Compound  Space group  Functional  Result
monoclinic Lu3O14Ta2Y3  C2  MACE-MPA-0 (machine-learned potential)  min. optical phonon freq. at Γ (imag. as negative) 62.15 cm-1
wurtz-stannite Ag2CdGeS4  -  PET-MAD-S 1.6 (machine-learned potential)  atomic volume 23.0 Å³ per atom